Computed values

Within vdW-DF2, AgIn₇ [P6̄m2] (remark: doubtful: it includes the strain energy of another functional's geometry) is found to have an energy of mixing from Ag and In in the P63/mmc structure of 36.28 meV/atom. In3Ag5 [Amm2] was studied in vdW-DF-cx (remark: doubtful: it includes the strain energy of another functional's geometry), where its energy of mixing from Ag and In in the P63/mmc structure equals -34.94 meV/atom.